Simulation summary

## Au2In3Sb in R3m, -0.75% biaxial strain in the (0001) plane
PET-OMAD-S (machine-learned potential) results
volume: 23.9 Å³/atom

## GeSn2N4 in Pm
PET-OMat-S (machine-learned potential) results
volume: 15.4 Å³/atom

## ordered Sn0.4Si0.6 in Imm2
PBEsol results
volume: 25.3 Å³/atom

## Hf3Zr2C2N3 in R3m, +0.8% biaxial strain in the (0001) plane
PW91 results
volume: 12.5 Å³/atom